Calculated properties

DFT (r2SCAN) run on Pd4TaMg3 (P4/mmm) finished: unit-cell parameter a = 2.952 angstrom, c = 14.43 angstrom, volumetric mass density = 8.974 g cm⁻³, avg. NN distance rNN = 2.748 angstrom, shortest interatomic distance d_min = 2.730 angstrom